Q: What does DFT-HSE06 give for the V_N–In_Ga pair in α-GaN (charge +2, spin 1/2, about Cs symmetry, nucleus: Ga with 3 N at 1.88 to 1.89 Å, 3.32 Å from the atom with the most spin, mean of 2 alike)?
A: The ⁶⁹Ga quadrupolar coupling constant C_Q is 90.7 MHz, the η_Q is 0.03, the N↑ − N↓ in the atom's Voronoi cell is 0.118 electrons, the p-orbital spin population in the atom's PAW sphere is 0.026 electrons and the integrated d spin density inside the atomic PAW sphere is 0.007 electrons.

Q: What does r²SCAN on HSE06 geometries give for the H_i–Li_Ga pair in monoclinic Ga2O3 (charge 0, spin 1/2, on the Ga site with 4 O at a mean 1.84 Å, about C1 symmetry, nucleus: Ga with 6 O at 1.92 to 2.08 Å, 2.0 Å from the atom with the most spin) (remark: the sign means little, as η is near 1)?
A: The ⁶⁹Ga quadrupolar coupling constant C_Q is 9.22 MHz.